When TaHf₂S₄Se₂ (#164) is calculated with optB88-vdW (remark: doubtful: it includes the strain energy of another functional's geometry), the E_f is -1.50 eV atom⁻¹.

When Fe5Co2MnPtNi (Pm) is calculated with r2SCAN meta-GGA (remark: doubtful: it includes the strain energy of another functional's geometry), the E_f is -0.08 eV atom⁻¹.

We ran PBE+D3(BJ) on ordered HfS₁.₅Se₀.₅ (#156) and found that its E_f is -1.60 eV atom⁻¹.

We ran DFT (PBEsol) on PtCoCu2 (R3m) and found that its E_f is 0.04 eV atom⁻¹.